PBEsol run on In2PAs in Pmn2_1, orthorhombic finished: energy relative to the I-42d ordering = 0.988 meV atom⁻¹
PBEsol run on ZnSnP2 in Fdd2, orthorhombic, I-4 ordered phase finished: energy relative to the I-42d ordering = 0.000 meV atom⁻¹
PET-OMAD-S (machine-learned potential) run on CuGaSe2 in Cm, monoclinic finished: energy relative to the I-42d ordering = 62.49 meV atom⁻¹
LDA run on CdGeAs2 in Aem2, orthorhombic (remark: doubtful: it includes the strain energy of another functional's geometry) finished: energy relative to the I-42d ordering = 32.12 meV atom⁻¹
PBE run on MgCdSe2 in Aem2, orthorhombic (remark: doubtful: it includes the strain energy of another functional's geometry) finished: energy relative to the I-42d ordering = -1.238 meV atom⁻¹
TPSS run on AgInS2 in Pmn2_1, orthorhombic (remark: doubtful: it includes the strain energy of another functional's geometry) finished: energy relative to the I-42d ordering = 74.14 meV atom⁻¹
LAK run on CuInSe2 in Amm2, orthorhombic (remark: doubtful: it includes the strain energy of another functional's geometry) finished: energy relative to the I-42d ordering = 70.15 meV atom⁻¹
PBE run on LiGaSe2 in Cm, monoclinic finished: energy relative to the I-42d ordering = 102.8 meV atom⁻¹
HSE06 run on ZnSiP2 in Pmn21 (remark: doubtful: it includes the strain energy of another functional's geometry) finished: energy relative to the I-42d ordering = 90.83 meV atom⁻¹
r2SCAN run on CuGaS2 in Ama2, orthorhombic finished: energy relative to the I-42d ordering = 50.80 meV atom⁻¹